DFT results

formula & symmetry & theory & result \\
\hline
Ba$_{4}$Bi$_{3}$ & I$\bar{4}$3d & a learned potential, quasi-harmonic to first order, on a structure that the potential relaxed and DFT didn't & mean linear thermal expansion at 300 K by a learned potential 17.9 10⁻⁶/K; mean Grüneisen parameter at 300 K by a learned potential 1.57; thermal pressure coefficient at 300 K by a learned potential 1.54 MPa/K; thermal expansion along a at 300 K by a learned potential 17.9 10⁻⁶/K; thermal expansion along b at 300 K by a learned potential 17.9 10⁻⁶/K; thermal expansion along c at 300 K by a learned potential 17.9 10⁻⁶/K \\
AuPO$_{4}$ & Ibam & vdW-DF3-opt2 & calculated band gap 0.62 eV \\
Ag$_{2}$SeO$_{3}$ & P31m & r2SCAN, averaged at 300 K & mean hole mass 1.33 mₑ \\
HfSeS & R3m & HSE06+D3 & magnetic moment 0.00 μB per atom \\
BaCu$_{2}$As$_{2}$ & I4/mmm & r2SCAN+rVV10, for its lowest face & surface energy 0.65 J/m²; work function 3.49 eV \\
Sc$_{2}$AsTe & P6$_{3}$/mmc & GGA-PBEsol & phonon-limited resistivity at 300 K along the best direction 17.69 μΩ cm; ratio of the highest to the lowest resistivity by direction 8.48; phonon-limited resistivity at 77 K by Ziman's formula 3.18 μΩ cm; rise of the phonon-limited resistivity with temperature at 300 K 0.38 % per K; Drude lifetime of the electrons at 300 K 17.6 fs; plasma energy in PBEsol 3.33 eV \\
BaPd$_{2}$Bi$_{2}$ & P2$_{1}$/m & r²SCAN & plasma energy in r2SCAN 3.95 eV; resistivity at 300 K of a square wire 8 nm wide in r2SCAN 46.1 μΩ cm; phonon-limited resistivity at 77 K by Ziman's formula in r2SCAN 8.62 μΩ cm; rise of the phonon-limited resistivity with temperature at 300 K in r2SCAN 0.341 % per K; Drude lifetime of the electrons at 300 K in r2SCAN 8.1 fs; ratio of the highest to the lowest resistivity by direction 3.60 \\
Ba$_{2}$SeS & R$\bar{3}$m & HSE06 & volume 34.6 Å³ per atom \\
NaYIr$_{4}$ & F$\bar{4}$3m & r²SCAN & largest atomic moment 0.24 μB; magnetisation 0.10 T; size of the spin polarisation at Fermi level 5 %; lead of parallel spins over the best other order 5 meV per magnetic atom \\
Sr$_{3}$CdZn$_{5}$O$_{9}$ & Cc & r²SCAN & formation energy -2.00 eV per atom \\
CaBiO$_{2}$Cl & P2$_{1}$/m & r²SCAN & volume 19.8 Å³ per atom \\
Pr$_{2}$MgAg$_{3}$Au$_{4}$ & R$\bar{3}$m & r²SCAN & volume 21.6 Å³ per atom \\